Calculated properties

Q: What does r²SCAN + T-matrix and Boltzmann transport give for Nb on Mg's site in MgO (Fm-3m) (charge +3, no free-carrier scattering, 1e20 defects/cm³) (remark: this method missed its lab check on dopants that give free carriers; the defect's scattering is probably a little low)?
A: The relative reduction in κph (300 K) is 31 % and the 1/κ_defective − 1/κ_pristine at 300 K is 8.3 m K/kW.

Task: estimate the r²SCAN + T-matrix and Boltzmann transport result for interstitial Mg in zinc-blende GaP (F-43m) (charge +2, no free-carrier scattering, 1e20 defects/cm³) (remark: this method missed its lab check on dopants that give free carriers; the defect's scattering is probably a little low).
Answer: relative reduction in κph (300 K) 43 % and 1/κ_defective − 1/κ_pristine at 300 K 7.2 m K/kW

Task: estimate the r²SCAN + T-matrix and Boltzmann transport result for Al on Si's site in beta-Si3N4 (P63/m) (charge -1, no free-carrier scattering, 1e20 defects/cm³, averaged over directions) (remark: this method missed its lab check on dopants that give free carriers; the defect's scattering is probably a little low; this method makes the pure crystal's conductivity far too high; a defect's relative effect may be much too large).
Answer: relative reduction in κph (300 K) 20 %

Task: estimate the PBEsol (partly with r²SCAN force constants) + T-matrix and Boltzmann transport result for Tl(Si) in Si-I (charge -1, no free-carrier scattering, 1e20 defects/cm³) (remark: the same calculation in r2SCAN missed its lab check on dopants that give free carriers).
Answer: relative reduction in κph (300 K) 62 % and 1/κ_defective − 1/κ_pristine at 300 K 12 m K/kW

Task: estimate the r²SCAN + T-matrix and Boltzmann transport result for Gd on In's site in zinc-blende InP (F-43m) (neutral, 1e20 defects/cm³) (remark: this method missed its lab check).
Answer: relative reduction in κph (300 K) 62 % and 1/κ_defective − 1/κ_pristine at 300 K 26 m K/kW

Q: What does HSE06 (partly with r²SCAN force constants) + T-matrix and Boltzmann transport give for As(N) in c-BN (charge +2, no free-carrier scattering, 1e20 defects/cm³) (remark: the same calculation in r2SCAN missed its lab check on dopants that give free carriers; the defect's scattering is probably a little low; rough, as its electronic state depends on the k-points; the force constants are rough)?
A: The relative reduction in κph (300 K) is 70 % and the 1/κ_defective − 1/κ_pristine at 300 K is 2.6 m K/kW.

Task: estimate the HSE06 (partly with r²SCAN force constants) + T-matrix and Boltzmann transport result for H(C) in 3C-SiC (charge +3, no free-carrier scattering, 1e20 defects/cm³) (remark: the same calculation in r2SCAN missed its lab check on dopants that give free carriers; the defect's scattering is probably a little low; from a small supercell, whose images affect the defect strongly; rough, as an atom is too loosely held to be harmonic).
Answer: relative reduction in κph (300 K) 66 % and 1/κ_defective − 1/κ_pristine at 300 K 3.5 m K/kW

Q: What does HSE06 (partly with r²SCAN force constants) + T-matrix and Boltzmann transport give for V_P in zinc-blende BP (No. 216) (charge +1, no free-carrier scattering, 1e20 defects/cm³) (remark: the same calculation in r2SCAN missed its lab check on dopants that give free carriers; from a small supercell, whose images affect the defect strongly; a lower structure may have been missed; this charge state may not be the stable one)?
A: The relative reduction in κph (300 K) is 72 % and the 1/κ_defective − 1/κ_pristine at 300 K is 4.7 m K/kW.

Q: What does PBEsol (partly with r²SCAN force constants) + T-matrix and Boltzmann transport give for W(Al) in cubic AlAs (charge +1, 2 unpaired electrons, no free-carrier scattering, 1e20 defects/cm³) (remark: the same calculation in r2SCAN missed its lab check on dopants that give free carriers; the defect's scattering is probably a little low; leaves out scattering by the defect's spin or reorientation)?
A: The relative reduction in κph (300 K) is 65 % and the 1/κ_defective − 1/κ_pristine at 300 K is 27 m K/kW.

Task: estimate the HSE06 (partly with r²SCAN force constants) + T-matrix and Boltzmann transport result for P(As) in cubic InAs (No. 216) (neutral, 1e20 defects/cm³) (remark: the same calculation in r2SCAN missed its lab check).
Answer: relative reduction in κph (300 K) 8.9 % and 1/κ_defective − 1/κ_pristine at 300 K 3.6 m K/kW

Task: estimate the PBEsol (partly with r²SCAN force constants) + T-matrix and Boltzmann transport result for Bi on Al's site in alpha-Al2O3 (R-3c) (neutral, 1e20 defects/cm³, averaged over directions) (remark: the same calculation in r2SCAN missed its lab check; may not be converged in the phonon mesh).
Answer: relative reduction in κph (300 K) 37 % and 1/κ_defective − 1/κ_pristine at 300 K 16 m K/kW

Q: What does HSE06 (partly with r²SCAN force constants) + T-matrix and Boltzmann transport give for Hf on Ge's site in rutile GeO2 (P42/mnm) (neutral, 1e20 defects/cm³, averaged over directions) (remark: the same calculation in r2SCAN missed its lab check)?
A: The relative reduction in κph (300 K) is 29 % and the 1/κ_defective − 1/κ_pristine at 300 K is 7.6 m K/kW.

Q: What does r²SCAN + T-matrix and Boltzmann transport give for C(Sb) in zinc-blende GaSb (charge -1, no free-carrier scattering, 1e20 defects/cm³) (remark: this method missed its lab check on dopants that give free carriers; the defect's scattering is probably a little low)?
A: The relative reduction in κph (300 K) is 40 % and the 1/κ_defective − 1/κ_pristine at 300 K is 19 m K/kW.

Q: What does PBEsol (partly with r²SCAN force constants) + T-matrix and Boltzmann transport give for Hf(Ga) in rhombohedral ZnInGaO4 (zinc indium gallium oxide) (No. 160) (ordered model, charge +1, no free-carrier scattering, 1e20 defects/cm³, averaged over directions) (remark: the same calculation in r2SCAN missed its lab check on dopants that give free carriers; the defect's scattering is probably a little low; the real, disordered material conducts heat much less well; probably a little high, from the phonon mesh)?
A: The relative reduction in κph (300 K) is 15 % and the 1/κ_defective − 1/κ_pristine at 300 K is 7.4 m K/kW.

Q: What does r²SCAN + T-matrix and Boltzmann transport give for Pd on Ge's site in diamond-cubic Ge (Fd-3m) (neutral, 1e20 defects/cm³) (remark: this method missed its lab check; the change in the bonds probably reaches beyond the atoms calculated; rough, as its electronic state depends on the k-points; rough, as an atom is too loosely held to be harmonic; rough, as its distortion may be an artifact of one k-point)?
A: The relative reduction in κph (300 K) is 70 % and the 1/κ_defective − 1/κ_pristine at 300 K is 39 m K/kW.

Task: estimate the PBEsol (partly with r²SCAN force constants) + T-matrix and Boltzmann transport result for Na(Ga) in zinc-blende GaAs (charge -2, no free-carrier scattering, 1e20 defects/cm³) (remark: the same calculation in r2SCAN missed its lab check on dopants that give free carriers; the defect's scattering is probably a little low; rough, as an atom is too loosely held to be harmonic).
Answer: relative reduction in κph (300 K) 56 % and 1/κ_defective − 1/κ_pristine at 300 K 36 m K/kW

Q: What does PBEsol (partly with r²SCAN force constants) + T-matrix and Boltzmann transport give for Mo on Ga's site in wurtzite GaN (P63mc) (charge +3, no free-carrier scattering, 1e20 defects/cm³, averaged over directions) (remark: the same calculation in r2SCAN missed its lab check on dopants that give free carriers; the defect's scattering is probably a little low; from a small supercell, whose images affect the defect strongly)?
A: The relative reduction in κph (300 K) is 48 % and the 1/κ_defective − 1/κ_pristine at 300 K is 4.1 m K/kW.

Task: estimate the HSE06 (partly with r²SCAN force constants) + T-matrix and Boltzmann transport result for In(Al) in zinc-blende AlSb (neutral, 1e20 defects/cm³) (remark: the same calculation in r2SCAN missed its lab check).
Answer: relative reduction in κph (300 K) 50 % and 1/κ_defective − 1/κ_pristine at 300 K 15 m K/kW

Task: estimate the r²SCAN + T-matrix and Boltzmann transport result for Ta(i) in cubic BAs (No. 216) (charge +1, no free-carrier scattering, 1e20 defects/cm³) (remark: this method missed its lab check on dopants that give free carriers).
Answer: relative reduction in κph (300 K) 95 % and 1/κ_defective − 1/κ_pristine at 300 K 15 m K/kW

Task: estimate the PBEsol (partly with r²SCAN force constants) + T-matrix and Boltzmann transport result for Cu(C) in cubic diamond (C) (neutral, 3 unpaired electrons, 1e20 defects/cm³) (remark: the same calculation in r2SCAN missed its lab check; leaves out scattering by the defect's spin or reorientation; from a small supercell, whose images affect the defect strongly).
Answer: relative reduction in κph (300 K) 74 % and 1/κ_defective − 1/κ_pristine at 300 K 1.3 m K/kW

Task: estimate the PBEsol (partly with r²SCAN force constants) + T-matrix and Boltzmann transport result for P(Al) in w-AlN (neutral, 1e20 defects/cm³, averaged over directions) (remark: the same calculation in r2SCAN missed its lab check).
Answer: relative reduction in κph (300 K) 61 % and 1/κ_defective − 1/κ_pristine at 300 K 4.9 m K/kW

Q: What does PBEsol (partly with r²SCAN force constants) + T-matrix and Boltzmann transport give for B(Ga) in monoclinic Ga2O3 (tetrahedral Ga site, neutral, B relaxed off the site, 1e20 defects/cm³, averaged over directions) (remark: the same calculation in r2SCAN missed its lab check; probably a little high, from the phonon mesh)?
A: The relative reduction in κph (300 K) is 15 % and the 1/κ_defective − 1/κ_pristine at 300 K is 11 m K/kW.